DFT results

| crystal | symmetry | case | theory | remark | result |
|---|---|---|---|---|---|
| MgZn4O5 | Immm, orthorhombic | aluminum on the zinc site (AlZn) (site 1 of 2), substitution level 1/20 | PBEsol | - | ΔE_sub -2.47 eV |
| CaZn3Ga (100) surface | I4mm, tetragonal | 6.3 Å thick layer | r2SCAN+rVV10 | - | vacuum work function 3.88 eV |
| AsS2 | P21, monoclinic | ruthenium on the sulfur site (RuS) (site 8 of 8), substitution level 1/16 | LDA | doubtful | total spin magnetic moment of the cell 0.162 Bohr magnetons; highest spin magnetic moment among all atomic sites 0.184 Bohr magnetons |
| TaNbN | P-3m1, trigonal | neutral missing nitrogen atom (VN) (next to 6 Ta), relative to the pure elements, supercell of 24 atoms | HSE06 | doubtful: it includes the strain energy of another functional's geometry | E_form 2.67 eV |
| HfTi4Se5Te5 | P3m1, trigonal | neutral missing selenium atom (VSe) (site 1 of 5), relative to the pure elements, supercell of 45 atoms | rev-vdW-DF2 | - | E_form 2.71 eV |
| Zr2RuOsFe2Sn2 | P-42m, tetragonal | - | r2SCAN+rVV10 | - | energy relative to the composition-weighted average of ZrRuFeSn and ZrOsFeSn in their P-43m forms -1.647 meV per atom |
| CaLa3Pt2Si2 | Pm, monoclinic | - | r2SCAN | - | ΔEf -0.97 eV/atom |
| SrCaHgP2 | Cmc21, orthorhombic | yttrium on the strontium site (YSr), substitution level 1/6 | PBEsol | - | ΔE_sub 0.60 eV |
| Cs2PbCl6 | P-3m1, trigonal | - | OFR2 | doubtful | hole effective mass mh* harmonically averaged over directions 3.188 mₑ |
| Ca4GeS5 | I4, tetragonal | - | HSE06 | - | ΔEf -1.86 eV/atom |
| WRh3 (001) surface | Pmmn, orthorhombic | 9.5 Å thick layer | r2SCAN | - | vacuum work function 4.95 eV |
| MgLa3AlS7 | P63, hexagonal | antimony on the sulfur site (SbS) (site 3 of 3), substitution level 1/14 | r2SCAN+D3(BJ) | - | total spin magnetic moment of the cell 1 Bohr magnetons; highest spin magnetic moment among all atomic sites 0.320 Bohr magnetons |
| In3GaAl2As2P4 | Cm, monoclinic | - | HSE06 | - | calculated band gap 1.96 eV |
| Ta2Si | Pnma | Co substituting for Ta (10-fold site), 1 in 16 | BLYP | - | DOS within ~0.4 eV of EF 0.503 states/eV per atom; spin polarisation in the vicinity of the Fermi level -7.99 %; total spin magnetic moment of the cell 1.124 Bohr magnetons; highest spin magnetic moment among all atomic sites 0.809 Bohr magnetons |
| Sc2GaAl5N8 | Cm, monoclinic | neutral missing aluminum atom (VAl) (site 3 of 4), supercell of 32 atoms | HSE06 | - | calculated widest DOS gap near the Fermi level EF 1.553 eV; calculated E_gap (HOMO-LUMO) 1.488 eV; total spin magnetic moment of the cell 1 Bohr magnetons; highest spin magnetic moment among all atomic sites 0.512 Bohr magnetons |
| TiMnS4 | C2/m | - | r2SCAN+rVV10 | - | net magnetic moment μ 0.50 Bohr magnetons per atom |